Calculated properties

Formula; Space group; Theory; Formation enthalpy [eV/atom]; experimental value
NaSr2AcSe4; P2/m; MACE-MPA-0 (machine-learned potential); -1.9; -
yttrium dicarbide; P6/mmm; MACE-MPA-0 (machine-learned potential); 0.6; YC2 (tetragonal, I4/mmm): formation enthalpy -113 kJ/mol (298 K)
Y3Ir2Au; P4/mmm; r2SCAN; -0.9; -
ScTiNi4Al2; P4/mmm; r²SCAN+rVV10; -0.6; -